DFT results

## Cu₃NbS₃Se (R3m)
r2SCAN results
heat of formation: -0.7 eV per atom

## Y3La3Ta2O14 (C2)
r2SCAN results
heat of formation: -3.7 eV per atom

## Al₂Mn₅ (R-3m)
SevenNet-0 (machine-learned potential) results
heat of formation: -0.1 eV per atom

## S₂Se₂TiW (P3m1)
optB88-vdW results
remark: doubtful: it includes the strain energy of another functional's geometry
heat of formation: -1.0 eV per atom

## BaSiZn₂ (Pmmn)
r2SCAN+SOC results
heat of formation: -0.2 eV per atom

## CuHg2TlSe4 (Cm)
vdW-DF3-opt2 results
remark: doubtful: it includes the strain energy of another functional's geometry
heat of formation: -0.1 eV per atom

## KLu₂OP₂Rb (I4mm)
r2SCAN results
heat of formation: -1.7 eV per atom

## As₃Ga₇P₂Sb₂ (R3m)
r2SCAN results
heat of formation: -0.4 eV per atom

## Br₃ClCuGa (P1)
PBEsol+D3 results
remark: doubtful: it includes the strain energy of another functional's geometry
heat of formation: -0.9 eV per atom

## C₂GaMo₄P (P-6m2)
PBEsol results
heat of formation: -0.2 eV per atom

## CdPbS₂ (P3m1)
MACE-MPA-0 (machine-learned potential) results
heat of formation: -0.5 eV per atom

## In₂Lu (P6/mmm)
WC results
remark: doubtful: it includes the strain energy of another functional's geometry
heat of formation: -0.4 eV per atom

## Cu₃La₄Rh (Pmm2)
PET-MAD-S 1.6 (machine-learned potential) results
heat of formation: -0.3 eV per atom

## MgZrRuRh (P-42m)
MACE-MPA-0 (machine-learned potential) results
heat of formation: -0.6 eV per atom

## GdKSSe (R3m)
PBEsol results
heat of formation: -1.8 eV per atom

## Cu₉MnNb₂ (P4/mmm)
PBEsol results
remark: not the ground state
heat of formation: 0.3 eV per atom

## Al₂Ga₂Lu₃N₇ (R3m)
PET-OMat-S (machine-learned potential) results
heat of formation: -1.1 eV per atom

## HfPd3Si4 (Pm)
SOGGA results
remark: doubtful: it includes the strain energy of another functional's geometry
heat of formation: -0.5 eV per atom

## CoMn₃ (P4/nmm)
HSE06 results
remark: doubtful: the cell isn't fully relaxed
heat of formation: 0.1 eV per atom

## Ni3Au6Sn2Bi (P3m1)
r2SCAN results
heat of formation: 0.1 eV per atom

## Au2AgSb (P4/mmm)
HSE06 results
remark: doubtful: it includes the strain energy of another functional's geometry
heat of formation: 0.0 eV per atom

## Ag₂Al₃Mo₂Ni (P4mm)
PBEsol results
heat of formation: 0.1 eV per atom

## NbRu₂Ta₃ (P-1)
PBEsol results
heat of formation: -0.3 eV per atom

## Ag₃Pt₁₂Sn (P4/mmm)
PBEsol results
heat of formation: -0.1 eV per atom

## PbZn4S3Se2 (Imm2)
AM05 results
remark: doubtful: it includes the strain energy of another functional's geometry
heat of formation: -0.6 eV per atom

## Mg₂PdRuZn (Imm2)
MACE-MPA-0 (machine-learned potential) results
remark: doubtful: it relaxed to a cell whose proportions differ from the given one's by over 8%
heat of formation: -0.2 eV per atom

## C18H4Br4N4S4 (P-1)
rVV10 results
heat of formation: 0.0 eV per atom

## RbTl3I4 (Cmmm)
AM05 results
heat of formation: -1.0 eV per atom

## Cu₄Pt₅Rh (P4/mmm)
HSE06 results
heat of formation: -0.1 eV per atom

## Eu₂Ni₃ (P-3m1)
PBEsol results
heat of formation: -0.2 eV per atom

## GeI₄Mn (C2/m)
rVV10 results
heat of formation: -0.7 eV per atom

## Al₃CuRu₄ (P4/mmm)
MACE-MPA-0 (machine-learned potential) results
heat of formation: -0.4 eV per atom